Simulation summary

Sn6In12Ag [#148] / r2SCAN / product of resistivity and electron mean free path along the least favourable axis 15.6 ×10⁻¹⁶ Ω m²
ZnRbPO4 [#4] / HSE06 / computed Eg 5.70 eV
Pd8MnGe2 [#8] / r2SCAN / product of resistivity and electron mean free path along the least favourable axis 23.0 ×10⁻¹⁶ Ω m²
C12H12N2O5SZn [#2] / r²SCAN+rVV10 / ΔHf -0.39 eV per atom
Rh4ZrMg3 [#166] / r2SCAN / width of the energy range where the principal components of Re ε differ in sign 0.00 eV / mean imaginary dielectric constant ε₂ due to interband transitions at wavelengths of 800 to 2500 nm 30
SnScF5 [#71] / r2SCAN / stiffness coefficient c44 3.8 GPa / stiffness coefficient c55 5.2 GPa / stiffness coefficient c66 27.2 GPa
alpha-ThSi2-type LaGe2 / r2SCAN / modulus of rigidity (G) 17.0 GPa / Young's modulus E 47.1 GPa / Poisson ratio 0.39 / crystal density 6.52 g cm⁻³ / bulk modulus −V(∂P/∂V) 69.5 GPa / A^U 1.2 [expt.: density 7.059 g/cm³ (α-ThSi2 type, pycnometric)]
Sn2IrBa [#63] / r2SCAN / 5d-projected local density of states at the Fermi level per eV per barium atom 0.36 / 5d-projected local density of states at the Fermi level per eV per iridium atom 0.49 / 5s-projected local density of states at the Fermi level per eV per tin atom 0.043 / 5p-projected local density of states at the Fermi level per eV per tin atom 0.34
CoBaO2Br [#63] / r²SCAN+U shifted to the HSE06 gap / refractive index in the long-wavelength limit 1.86 / ε∞ 3.47 / real part of the complex refractive index at 589 nm 1.91 / long-wavelength Δn 0.254 / birefringence Δn at 589 nm 0.295 / νd 24
Fe2YLaSi2 [#99] / r2SCAN / density of electronic states at εF 0.68 per eV per atom
ScRb3Cl6 [#225] / r²SCAN+rVV10 / Rb 4p electron count per atom (filled states) 6.0 / centroid of the occupied Rb 4p PDOS (E_VBM = 0) -8.81 eV / Sc 3d electron count per atom (filled states) 1.5 / Cl 3p electron count per atom (filled states) 5.6 / centroid of the occupied Cl 3p PDOS (E_VBM = 0) -1.04 eV
Co3NiF8 [#1] / r²SCAN+U / d(log moment)/d(log volume) 0.06 / bulk modulus −V(∂P/∂V) 82.6 GPa
AuRuBaP [#129] / r2SCAN / magnitude of CQ(Ru) 82.5 MHz / highest-frequency Ru NQR line 24.8 MHz / electric field gradient Vzz at P -1.69 ×10²¹ V/m² / asymmetry parameter η of the P EFG tensor 0.00
KRbTe [#62] / r²SCAN+rVV10 / energy separation between the two highest valence bands 0.00 eV
Mg2Cr2O7 [C2/m] / r²SCAN+U / Cr 3d electron count per atom (filled states) 3.9 / centroid of the occupied Cr 3d PDOS (E_VBM = 0) -4.47 eV / O 2p electron count per atom (filled states) 4.9 / centroid of the occupied O 2p PDOS (E_VBM = 0) -3.65 eV
FeRh4Al3 [P4/mmm] / r2SCAN / ΔHf -0.94 eV per atom